Calculated properties

PtS2 (platinum disulphide) (Fd-3m), Vac_S⁰, 24-atom cell, S-rich growth conditions by DFT (PBEsol) → formation energy 2.02 eV
CdZn2HgSe4 (I-4) by DFT (PBEsol) → hole mass (harmonic mean over directions) 0.103 m_e, shear modulus (Hill average) 20.87 GPa, Young's modulus (Hill average) 55.94 GPa, highest zone-centre vibration of the computed cell 219.3 cm⁻¹, energy of mixing from CdHg3Se4 and CdZn3Se4 in the I-42m structure 0.730 meV/atom, Poisson's ratio (Hill average) 0.340
(11-20) Ru2Co3Ni surface (P3m1), t_film = 3.9 Å by DFT (r2SCAN) → density of states within about 0.2 eV of the Fermi level 1.000 states/eV per atom, spin polarisation near the Fermi level -34.35 %, largest spin moment on one atom 2.083 μB
CaMg2Pd9 (P4/mmm) by DFT (r2SCAN) → lattice constant a 4.000 Å, lattice constant c 11.90 Å
Ti3Pd3Ge2Si, slab model of the (10-10) surface, about 11 Å thick, orientation given in the ordered crystal's axes, with tantalum in place of the outermost germanium by hybrid DFT (HSE06) → calculated band gap 0.00 eV
Ti6Co5Cu (Immm), Zn_Co (site 2 of 3), sublattice concentration 1/10 by DFT (r2SCAN) → lattice constant a 4.268 Å, lattice constant b 6.025 Å, lattice constant c 12.80 Å, mean distance from the doped site to its 8 nearest neighbours 2.651 Å, change in volume per atom 1.357 %
Mo4GaGeC2 (P-6m2) by DFT (r2SCAN) → density of states within about 0.2 eV of the Fermi level 0.514 states/eV per atom
MoPt9Cu2 (P4/mmm), Vac_Mo⁰, 48 atoms per supercell, pure elements as reference by DFT (PBEsol) → formation energy 1.59 eV
Cd3Zn5Te8 (Pmm2), Zn_Te⁰ (site 2 of 6), 32 atoms per supercell, pure elements as reference by hybrid DFT (HSE06) (remark: doubtful: it includes the strain energy of another functional's geometry) → formation energy 3.96 eV
(010) Cd5S2Se2Te surface (Cm), t_film = 8.6 Å by hybrid DFT (HSE06) → electron affinity 3.92 eV
(010) V2FePt3 surface (Cmmm), t_film = 17.0 Å by DFT (PBEsol) (remark: not the ground state; doubtful) → surface energy 2.68 J/m²
(110) ZrSnO4 surface (C2/c), t_film = 9.2 Å by hybrid DFT (HSE06) → mean distance to the nearest neighbour 2.000 Å, distance between the film's outermost nuclei 8.660 Å, shortest distance between two atoms 1.931 Å
CaV2O6 (calcium metavanadate) (C2/m), Te_V, Te doping level: 25% by AM05 → calculated widest gap near the Fermi level 1.843 eV, calculated gap between filled and empty levels 0.154 eV
(100) HfGe surface (Cmcm), t_film = 9.3 Å by DFT (r2SCAN) → surface energy 2.09 J/m²
(10-10) BaCu2In surface (P63/mmc), t_film = 7.8 Å by DFT-LDA (remark: doubtful) → density of states within about 0.2 eV of the Fermi level 0.511 states/eV per atom
O3-type sodium titanium disulfide by SevenNet-l3i5 (machine-learned potential) → formation energy -1.37 eV per atom